Simulation summary

- Nb6AlGa (space group Pm-3): PBEsol near-Fermi-level density of states (DOS, window half-width ≈ 0.2 eV) 1.437 states/eV per atom
- tetragonal tantalum niobium telluride (TaNbTe) (space group No. 99): rVV10 near-Fermi-level density of states (DOS, window half-width ≈ 0.2 eV) 0.789 states/eV per atom, VRH shear modulus G 25.89 GPa, E_VRH 68.87 GPa, c11 167.3 GPa, c12 72.44 GPa, c13 38.24 GPa